[PBEsol] tetragonal intermetallic Ti2Sn (I4/mcm, tetragonal): crystallographic density D_x = 6.36 g/cm³, formation energy with respect to competing phases = 216 meV per atom, N(E_F) = 0.57 per eV per atom
[PBEsol] tetragonal calcium nickel antimonide Ca5Ni2Sb (I4/mcm, tetragonal): crystallographic density D_x = 3.50 g/cm³, formation energy with respect to competing phases = 38 meV per atom, N(E_F) = 0.65 per eV per atom
[r2SCAN] ZrFe2Si2 (I4/mmm): crystallographic density D_x = 6.04 g/cm³, formation energy with respect to competing phases = -13 meV per atom, cohesion energy = 5.43 eV per atom, N(E_F) = 0.26 per eV per atom
[r²SCAN+rVV10] monoclinic intermetallic Pd4PbSnBi2 (Cm, monoclinic): crystallographic density D_x = 11.92 g/cm³, formation energy with respect to competing phases = 35 meV per atom, cohesion energy = 4.01 eV per atom, N(E_F) = 0.32 per eV per atom
[r2SCAN] orthorhombic intermetallic CoPd (Cmcm, orthorhombic): crystallographic density D_x = 10.46 g/cm³, formation energy with respect to competing phases = 50 meV per atom, cohesion energy = 4.38 eV per atom, N(E_F) = 0.59 per eV per atom
[vdW-DF3-opt2] Mg4TeSe2S (R3m): crystallographic density D_x = 4.08 g/cm³, formation energy with respect to competing phases = 48 meV per atom
[r2SCAN] CuAu-ordered AgInSe2: crystallographic density D_x = 5.64 g/cm³, formation energy with respect to competing phases = 12 meV per atom, cohesion energy = 3.11 eV per atom [observed: AgInSe2 (I-42d): cohesive energy = 3.122 eV per atom (mass spectrometry); AgInSe2 (chalcopyrite, I-42d): density = 5.82 g/cm³ (298 K)]
[r²SCAN+rVV10] Bi8Te3 (R-3m): crystallographic density D_x = 8.85 g/cm³, formation energy with respect to competing phases = 6 meV per atom, cohesion energy = 2.66 eV per atom, N(E_F) = 0.06 per eV per atom
[r2SCAN] Na2SiP2 (Ibam): crystallographic density D_x = 2.08 g/cm³, formation energy with respect to competing phases = -49 meV per atom, cohesion energy = 3.24 eV per atom
[r2SCAN] cubic intermetallic Nb2MoRu (Fm-3m, cubic): crystallographic density D_x = 9.82 g/cm³, formation energy with respect to competing phases = -31 meV per atom, cohesion energy = 6.48 eV per atom, N(E_F) = 0.43 per eV per atom
[r²SCAN+rVV10] tetragonal zinc beryllium telluride ZnBeTe2 (P-4m2, tetragonal): crystallographic density D_x = 5.43 g/cm³, formation energy with respect to competing phases = 18 meV per atom, cohesion energy = 3.12 eV per atom
[r2SCAN] tetragonal intermetallic Ti2MoAu (P4/mmm, tetragonal): crystallographic density D_x = 9.94 g/cm³, formation energy with respect to competing phases = -34 meV per atom, cohesion energy = 4.98 eV per atom, N(E_F) = 0.79 per eV per atom
[r²SCAN+rVV10] hcp Mg (P63/mmc), no spin: crystallographic density D_x = 1.80 g/cm³, cohesion energy = 1.82 eV per atom, N(E_F) = 0.364 per eV per atom [observed: Mg (hcp, P63/mmc): cohesive energy = 146 kJ/mol (0 K); Mg (hex, P63/mmc): density = 1.74 g/cm³]
[r2SCAN] V8GaC4 (P63/mmc): crystallographic density D_x = 6.07 g/cm³, formation energy with respect to competing phases = 5 meV per atom, cohesion energy = 6.01 eV per atom, N(E_F) = 0.39 per eV per atom
[r2SCAN] orthorhombic intermetallic Os3PtAl4 (Pmmm, orthorhombic): crystallographic density D_x = 13.34 g/cm³, formation energy with respect to competing phases = 16 meV per atom, cohesion energy = 6.21 eV per atom, N(E_F) = 0.53 per eV per atom
[r2SCAN] orthorhombic intermetallic Ho8NiCu8Pb7 (Fmm2, orthorhombic): crystallographic density D_x = 10.75 g/cm³, formation energy with respect to competing phases = 101 meV per atom, N(E_F) = 0.33 per eV per atom
[r²SCAN+rVV10] cubic As1 Rh1 Te1 (P213, cubic): crystallographic density D_x = 8.59 g/cm³, formation energy with respect to competing phases = -43 meV per atom, cohesion energy = 4.35 eV per atom [observed: As1 Rh1 Te1 (pyrite-type derivative): density = 8.66 g/cm³ (298 K, X-ray density)]
[r2SCAN] Ti6GaC4 (Pmmn): crystallographic density D_x = 4.97 g/cm³, formation energy with respect to competing phases = 16 meV per atom, cohesion energy = 6.48 eV per atom, N(E_F) = 0.36 per eV per atom
[r2SCAN] Co5Al4Ge (P4/mmm): crystallographic density D_x = 6.86 g/cm³, formation energy with respect to competing phases = 37 meV per atom, cohesion energy = 4.60 eV per atom, N(E_F) = 0.26 per eV per atom
[r²SCAN+rVV10] monoclinic magnesium mercury telluride MgHg2Te3 (Cc, monoclinic): crystallographic density D_x = 6.52 g/cm³, formation energy with respect to competing phases = 13 meV per atom, cohesion energy = 2.22 eV per atom
[r²SCAN+rVV10] EuSbO4 (P21/c): crystallographic density D_x = 7.32 g/cm³, formation energy with respect to competing phases = -62 meV per atom, cohesion energy = 5.17 eV per atom
[r2SCAN] Cd2OSe (I-42d): crystallographic density D_x = 6.16 g/cm³, formation energy with respect to competing phases = 84 meV per atom, cohesion energy = 2.80 eV per atom
[r2SCAN] orthorhombic intermetallic ZrCoCu (Imma, orthorhombic): crystallographic density D_x = 8.22 g/cm³, formation energy with respect to competing phases = 117 meV per atom, cohesion energy = 4.90 eV per atom, N(E_F) = 0.68 per eV per atom
[r2SCAN] orthorhombic scandium gallium antimonide Sc10Ga3Sb3 (Amm2, orthorhombic): crystallographic density D_x = 4.85 g/cm³, formation energy with respect to competing phases = -10 meV per atom, cohesion energy = 4.34 eV per atom, N(E_F) = 0.61 per eV per atom
[r2SCAN] cubic mercury aluminum sulfide HgAl2S4 (Fd-3m, cubic): crystallographic density D_x = 4.63 g/cm³, formation energy with respect to competing phases = 19 meV per atom, cohesion energy = 3.75 eV per atom [observed: density = 4.68 g/cm³ (spinel, metastable high-pressure phase, X-ray density)]
[r²SCAN+rVV10] tetradymite (Bi2Te2S) (R-3m, rhombohedral): crystallographic density D_x = 7.34 g/cm³, formation energy with respect to competing phases = -11 meV per atom, cohesion energy = 2.98 eV per atom [observed: density = 7.332 g/cm³ (tetradymite, natural mineral)]
[r2SCAN] ilmenite-type ZnGeO3: crystallographic density D_x = 6.24 g/cm³, formation energy with respect to competing phases = 16 meV per atom, cohesion energy = 4.50 eV per atom
[r²SCAN+rVV10] Ti2GeC MAX phase (P63/mmc): crystallographic density D_x = 5.67 g/cm³, formation energy with respect to competing phases = -3 meV per atom, cohesion energy = 6.32 eV per atom, N(E_F) = 0.39 per eV per atom [observed: density = 5.68 g/cm³ (theoretical density from lattice parameters)]
[r2SCAN] orthorhombic intermetallic CaY2Mg5 (Cmmm, orthorhombic): crystallographic density D_x = 2.59 g/cm³, formation energy with respect to competing phases = 53 meV per atom, cohesion energy = 2.43 eV per atom, N(E_F) = 0.75 per eV per atom
[r²SCAN+rVV10] Sr2NiGa (R3m): crystallographic density D_x = 4.02 g/cm³, formation energy with respect to competing phases = 28 meV per atom, cohesion energy = 3.23 eV per atom, N(E_F) = 0.88 per eV per atom
[r²SCAN+rVV10] orthorhombic intermetallic BaIn2Bi (Cmcm, orthorhombic): crystallographic density D_x = 7.06 g/cm³, formation energy with respect to competing phases = 50 meV per atom, cohesion energy = 3.10 eV per atom, N(E_F) = 0.39 per eV per atom
[r2SCAN] CaRuO3 (Pnma): crystallographic density D_x = 5.54 g/cm³, formation energy with respect to competing phases = -30 meV per atom, cohesion energy = 5.46 eV per atom, N(E_F) = 0.37 per eV per atom